Crystal; System; Functional; Remark; Result
GaAs(110) surface with each top-layer Ga capped by one OH and each top-layer As by one H; band of the antisymmetric C-H stretch of CH3 bonded to Si (6 modes per cell) at the reacting site after the step O-H* + SiMe3(NMe2) → O-SiMe3* + HNMe2, 1.4 nm² cell; r2SCAN+rVV10; the product may have lower forms; "harmonic wavenumber of the band's lowest mode 3069 cm-1; harmonic wavenumber of the band's highest mode 3093 cm-1; harmonic wavenumber (as seen by a field normal to the surface) 3089 cm-1; harmonic wavenumber (as seen by a field parallel to the surface) 3078 cm-1"
Q³ α-cristobalite SiO2(101) surface (4.9 SiOH nm⁻²); band of the umbrella of CH3 bonded to Al (2 modes per cell) at the reacting site after the step O-SiMe3* + AlMe3 → O-AlMe2* + SiMe4 (earlier: SiMe3(NMe2) binds at O-H and loses NMe2 as HNMe2), 1.6 nm² cell; r2SCAN+rVV10; "such values missed their lab check in r2SCAN+rVV10; the product may have lower forms"; "harmonic wavenumber of the band's lowest mode 1204 cm-1; harmonic wavenumber of the band's highest mode 1216 cm-1"
bare Ru(0001) surface; band of the antisymmetric deformation of CH3 bonded to three Ru (6 modes per cell) at the reacting site after the step AlMe2* → AlMe* + Me* (earlier: AlMe3 monomer dissociates at its bond to Me), 1.0 nm² cell; r2SCAN+rVV10; "such values missed their lab check in r2SCAN+rVV10; one Me had left the Al atom beforehand, which the equation doesn't show; the product may have lower forms"; "harmonic wavenumber of the band's lowest mode 1309 cm-1; harmonic wavenumber of the band's highest mode 1333 cm-1"
β-phase Si3N4 (0001) surface with areal densities of 6.0 NH2/nm² and 6.0 NH/nm²; "band of the antisymmetric N-H stretch of weakly hydrogen-bonded NH2 bonded to Si (2 modes per cell) at the reacting site after the step N-MoF5* + NH3 → N-MoF4(NH2)* + HF (earlier: MoF6 binds at N-H and loses F as HF; one surface proton had also moved), 1.5 nm² cell"; r2SCAN+rVV10; "such values missed their lab check in r2SCAN+rVV10; the product may have lower forms"; "harmonic wavenumber of the band's lowest mode 3592 cm-1; harmonic wavenumber of the band's highest mode 3617 cm-1; harmonic wavenumber (as seen by a field normal to the surface) 3610 cm-1; harmonic wavenumber (as seen by a field parallel to the surface) 3601 cm-1"
silicon (100)-(2×1) surface with one NH2 group and one hydrogen atom per dimer and the groups lined up on one side of the row; "band of the bend of SiH bonded to three Si (mixed with the wag of NH2 bonded to Si; 2 modes per cell) at the reacting site after the step N-H* + SiMe3(NMe2) → N-SiMe3* + HNMe2, 1.2 nm² cell"; r2SCAN+rVV10; the product may have lower forms; "harmonic wavenumber of the band's lowest mode 602 cm-1; harmonic wavenumber of the band's highest mode 620 cm-1; harmonic wavenumber (as seen by a field normal to the surface) 602 cm-1; harmonic wavenumber (as seen by a field parallel to the surface) 615 cm-1"